Calculated properties

Compound; Symmetry; System; Theory; Remark; Result
S4Se2Ti2V; P3m1, no. 156; Cl substituting for Se (Cl_Se) (site 2 of 2), substituted fraction x = 1/8; PBE+D3(BJ); -; "lattice constant a 3.351 Å; lattice constant c 17.01 Å; mean distance from the doped site to its 3 nearest neighbours 2.485 Å; change in volume per atom 0.558 %"
Si2Sn; P-3m1, no. 164; B substituting for Si (BSi) (next to 1 Si and 3 Sn), substituted fraction x = 1/16; GGA-PBE; -; computed gap between filled and empty levels 0.000 eV
Al3BN4; P-43m, no. 215; Hg substituting for B (HgB), substituted fraction x = 1/4; PBE+D3(BJ); doubtful: the moment doesn't fit the electron count, so bands are partly filled on this k-mesh; "net spin moment of the cell 0.539 μB; largest spin moment on one atom 0.044 μB"
AlGa2N3; P3m1, no. 156; (11-20) facet, d_slab = 9.5 Å; HSE06 hybrid DFT; -; electron affinity 3.5 eV
scheelite-type GeO4Zr; -; neutral Ge vacancy (VGe), supercell of 24 atoms; GGA-PBE; doubtful; "net spin moment of the cell 4 μB; largest spin moment on one atom 0.426 μB"
CCr2; P-3m1, no. 164; (10-10) facet, d_slab = 12.1 Å; GGA-PBEsol; doubtful; "mean distance to the nearest neighbour 1.919 Å; distance between the film's outermost nuclei 10.63 Å; shortest distance between two atoms 1.883 Å"
ordered In0.5Ga0.5Se; P63mc, no. 186; two-dimensional crystal, 1-layer; DFT-LDA; doubtful; electron affinity 4.5 eV
COZr2; R-3m, no. 166; neutral Zr vacancy (VZr), supercell of 28 atoms; GGA-PBE; -; density of states within about 0.4 eV of the Fermi level 0.267 states/eV per atom